- Au$_{6}$Ag$_{2}$Ge (space group Cmmm, orthorhombic), (010) surface plane, 7.0 Å thick film: HISS density of states within about 0.2 eV of the Fermi level 0.314 states/eV per atom
- Sr$_{6}$RhSb$_{2}$ (space group P-62m, hexagonal), (10-10) surface plane, 15.0 Å thick film: HSE06 work function 2.38 eV
- TaCo (space group P6$_{3}$/mmc, hexagonal), point defect Co$_\text{Ta}^{0}$ (16-fold site), 36 atoms per supercell: r²SCAN mean outward shift of the defect site's first shell of neighbours -0.027 Å, largest shift of a host atom 0.252 Å
- W$_{3}$Se$_{2}$S$_{3}$Te (space group Cm, monoclinic): MS0 (remark: doubtful: it includes the strain energy of another functional's geometry) energy of mixing from W3Se5Te and W3S5Te in the Cm structure -0.216 meV/atom